DFT results

HSE06 gives the Fe–vacancy pair moving on the Y sublattice in cubic Y₂O₃ (path: the lowest for long-range travel, charge -3) (remark: a rival form or path lies close; not checked against measurements) a migration volume (positive if pressure raises the barrier) of -3.3 Å³.